First-principles data

With HSE, we obtain for cobalt in an interstitial position (Co$_{\mathrm{i}}$) in sapphire (aluminum(III) oxide) (charge +2, spin 3/2, about Ci symmetry, nucleus: Al with 6 O at 1.83 to 2.03 Å, 3.69 Å from the atom with the most spin, mean of 2 alike) a ²⁷Al quadrupolar coupling constant of 2.69 MHz, a quadrupole asymmetry parameter of 0.83, a N↑ − N↓ in the atom's Voronoi cell of 0.003 electrons, a s-projected spin magnetization within the atom's PAW sphere of 0.001 electrons, a PAW-sphere p spin population of the atom of 0.001 electrons and a d-projected spin magnetization within the atom's PAW sphere of 0.001 electrons.

With PBEsol on HSE06 geometries, we obtain for the hafnium-vacancy pair (HfAl–VN) in w-aluminium nitride (charge -1, spin 1/2, about C1 symmetry, nucleus: Al with 4 N at 1.87 to 1.90 Å, 5.3 Å from the atom with the most spin) a ²⁷Al quadrupolar coupling constant of -2.31 MHz and a N↑ − N↓ in the atom's Voronoi cell of 0.011 electrons.